DFT results

H interstitial near the interface of SiO2 and Si0.75Ge0.25(001) strained to Si, 8.3 Å into the Si0.75Ge0.25 from interface 1, bonded to 1 Ge + 1 Si at charge +1, bonded to 1 Si at charge -1
functional: HISS
remark: one site in one model; the same calculation in HSE06 missed its lab check
energy of the +1/-1 transition level relative to the valence-band edge of Si0.75Ge0.25: 0.71 eV